{"formula": "Ca₂VN₃", "sg": "Cmc2₁", "case": "tantalum-on-vanadium substitution, 1 of 6 replaced", "xc": "LDA", "calculated widest band gap in the vicinity of the Fermi level [eV]": 1.915, "calculated energy separation between the highest filled and lowest empty states [eV]": 1.915}
{"formula": "VCo₂Ge", "sg": "I4/mmm", "xc": "GGA-PBEsol", "mean atomic volume [Å^3/atom]": 11.5}
{"formula": "Rb₂AuCl(10-10) slab", "sg": "R-3m", "case": "d_slab = 5.4 Å", "xc": "HSE", "calculated band gap Eg [eV]": 3.04}
{"formula": "Fe2GeO5", "sg": "Cmcm", "case": "(010) surface, 9.8 Å film", "xc": "GGA-PBEsol", "net magnetization [Bohr magnetons per atom]": 0.96}